Calculated properties

compound & system & method & remark & ¹⁷O QCC (C_Q) [MHz] \\
\hline
amorphous oxide with a metal composition of In:Ga:Zn = 3:1:1 & O atom (bonded to 2 In and 2 Zn; to 2 In and 1 Zn without the defect; 2.62 Å from the defect) at an O vacancy holding one H (charge -1; as H on metal; the missing O was bonded to 2 In and 2 Zn; nearest metals Zn at 1.7 Å, In at 1.9 Å, Zn at 2.2 Å, In at 2.4 Å and Zn at 3.3 Å) & HSE06 on r2SCAN geometries & such values missed their lab check; a learned potential made the glass; it may ionize in a larger cell; metals trap two of the electrons, and in HSE06 such forms are almost never as stable as charge +1 & 3.27 \\